DFT results

gas-phase ion-pair formation e⁻ + ZrF4(NCMe) → ZrF3(NCMe)⁺ + F⁻ + e⁻, NCMe: acetonitrile by PBE0-D3(BJ)//ωB97X-D3(BJ) (remark: not checked against measurements) => thermochemical threshold energy at 0 K 8.88 eV
gas-phase dissociative electron attachment e⁻ + Bi(OtBu) → Bi⁻ + OtBu by ωB97M-V//ωB97X-D3(BJ) (remark: not checked against measurements) => thermochemical threshold energy at 0 K 1.17 eV
gas-phase dissociative ionization e⁻ + Ge(OH)(acac) → Ge(OH)⁺ + acac + 2 e⁻, acac: acetylacetonato by B2GP-PLYP-D3(BJ)//ωB97X-D3(BJ) (remark: not checked against measurements) => thermochemical threshold energy at 0 K 11.02 eV
the gas-phase dissociative electron attachment e⁻ + XeF2 → XeF + F⁻ by CCSD(T)//ωB97X-D3(BJ) (remark: not checked against measurements) => thermochemical threshold energy at 0 K -0.82 eV
dissociative ionization of gas-phase TiCl3(OSiH3) by electron impact to give TiCl2(OSiH3)⁺ + Cl + 2e⁻ by B2GP-PLYP-D3(BJ)//ωB97X-D3(BJ) (remark: not checked against measurements) => thermochemical threshold energy at 0 K 12.22 eV
gas-phase dissociative ionization e⁻ + LaCl2(NMe2) → LaCl2 + NMe2⁺ + 2 e⁻ by ωB97M-V//ωB97X-D3(BJ) (remark: not checked against measurements; a ground state's spin is unsure; the ion is taken intact, though it has a lower isomer) => thermochemical threshold energy at 0 K 12.60 eV
gas-phase DEA reaction SeO2F + e⁻ → SeO2 + F⁻ by PBE0-D3(BJ)//ωB97X-D3(BJ) (remark: not checked against measurements) => thermochemical threshold energy at 0 K -1.29 eV
dissociative ionization of gas-phase SiH2FBr by electron impact to give SiH2Br⁺ + F + 2e⁻ by r²SCAN-D4//ωB97X-D3(BJ) (remark: not checked against measurements) => thermochemical threshold energy at 0 K 14.29 eV
gas-phase dissociative electron attachment e⁻ + HMe-amd → CH3NCCH3⁻ + NHMe, parent molecule: N,N'-dimethylacetamidine by r²SCAN-D4//ωB97X-D3(BJ) (remark: not checked against measurements) => thermochemical threshold energy at 0 K 3.21 eV
gas-phase H2O⁺ formation via e⁻ + TiF4(OH2) → TiF4 + H2O⁺ + 2e⁻ by PBE0-D3(BJ)//ωB97X-D3(BJ) (remark: not checked against measurements) => thermochemical threshold energy at 0 K 12.84 eV
gas-phase dissociative electron attachment e⁻ + WO2(OiPr)2 → WO(OiPr)2 + O⁻ by r²SCAN-D4//ωB97X-D3(BJ) (remark: not checked against measurements) => thermochemical threshold energy at 0 K 5.83 eV
the gas-phase dissociative ionization e⁻ + ZnEt(SiMe3) → ZnEt + SiMe3⁺ + 2 e⁻ by PBE0-D3(BJ)//ωB97X-D3(BJ) (remark: not checked against measurements) => thermochemical threshold energy at 0 K 8.95 eV